Simulation summary

* SiO2 on relaxed Si0.25Ge0.75(001), Ge atom (bonded to 1 Si at 2.41 Å and 3 Ge at 2.44 to 2.48 Å; 1.9 Å into the Si0.25Ge0.75 from the interface) in a stack: r2SCAN ΔSCF on HSE06 geometries (remark: atoms' shifts narrowly missed their lab check; one small model of the interface; the alloy is an ordered stand-in) core-level Ge 2p binding-energy shift (relative to the mean line inside the Si0.25Ge0.75) 0.00 eV
* GeO2-covered Ge(110), Ge atom (bonded to 4 O at 1.73 to 1.74 Å; 5.4 Å into the amorphous GeO2 from the interface) in a stack: PBEsol ΔSCF on HSE06 geometries (remark: atoms' shifts narrowly missed their lab check; one small model of the interface; includes this model's interface dipole) core-level Ge 2p binding-energy shift (relative to the mean line inside the Ge) 2.12 eV, initial-state part of the Ge 2p shift (relative to the mean line inside the Ge) 0.19 eV, final-state (screening) part of the Ge 2p shift (relative to the mean line inside the Ge) 1.93 eV
* bixbyite In2O3, substitutional silicon on the indium site complexed with substitutional germanium on the indium site, charge +2, on the In site with 6 O at 2.13 to 2.23 Å, atom: Ge with 5 O at 1.82 to 2.10 Å, part of the defect: PBEsol ΔSCF on r2SCAN geometries (remark: such values missed their lab check) core-level Ge 2p binding-energy shift (relative to Ge on In's site at charge +1) 0.30 eV
* wurtzite GaN (P63mc, #186), gallium vacancy defect complexed with substitutional germanium on the gallium site, charge -2, atom: Ge with 4 N at 1.79 to 1.91 Å, part of the defect: r2SCAN ΔSCF (remark: such values missed their lab check) core-level Ge 2p binding-energy shift (relative to Ge on Ga's site at charge +1) -1.45 eV, initial-state part of the Ge 2p shift (relative to Ge on Ga's site at charge +1) -1.46 eV, final-state (screening) part of the Ge 2p shift (relative to Ge on Ga's site at charge +1) 0.01 eV